DFT results

We ran r2SCAN on orthorhombic Y3WO7 (#20) and found that its average volume per atom is 13.0 Å^3/atom.
We ran r2SCAN+rVV10 on Lu2Ni2Al (Immm) and found that its average volume per atom is 17.3 Å^3/atom.
When orthorhombic Ca5Ir (#62) is calculated with r2SCAN, the average volume per atom is 34.0 Å^3/atom.
When tetragonal ZnIn2SnP4 (#82) is calculated with r2SCAN+rVV10, the average volume per atom is 23.9 Å^3/atom.
We ran HSEsol on In8Tc(PF6)7F6 (P-1) and found that its average volume per atom is 16.0 Å^3/atom.
We ran r2SCAN on full-Heusler Ru2VGa and found that its average volume per atom is 13.3 Å^3/atom.
When monoclinic Ga3AsS3 (#8) is calculated with r2SCAN+rVV10, the average volume per atom is 22.1 Å^3/atom.
When rhombohedral Nd3Pt2 (#148) is calculated with r2SCAN+rVV10, the average volume per atom is 26.1 Å^3/atom.